formula & space group & case & method & remark & bulk modulus [GPa] \\
\hline
Hg2PbZn3S6 & P1, triclinic & lattice parameters set to Zn3CdHg2S6 values & DFT (r2SCAN) & - & 76 \\
Ni2CoSi4 & R-3m, rhombohedral & - & DFT (PBEsol) & - & 178 \\
Ti4C2PSe & P-6m2, hexagonal & - & DFT (r2SCAN) & - & 184 \\
AgAu3 & I4/mmm, tetragonal & - & vdW-DF & - & 104 \\
SnSi5 & R32, rhombohedral & lattice parameters set to GeSi5 values & DFT (r2SCAN) & - & 112 \\
Au6TaMg & P4/mmm, tetragonal & - & hybrid DFT (HSE06) & - & 140 \\
MnPtIr2 & Pmmm, orthorhombic & - & MACE-MPA-0 (machine-learned potential) & - & 246 \\
TlSrO6Cl & P312, trigonal & - & DFT (PBEsol) & - & 87 \\
AlCr6Si & P4/mmm, tetragonal & - & DFT (r2SCAN) & doubtful & 120 \\
FeTaSb & P63mc, hexagonal & - & SevenNet-0 (machine-learned potential) & - & 151 \\
Ga4PAs3 & Amm2 & - & WC & - & 75 \\
Cu4CoTa & F-43m, cubic & - & EAM (force field) & - & 144 \\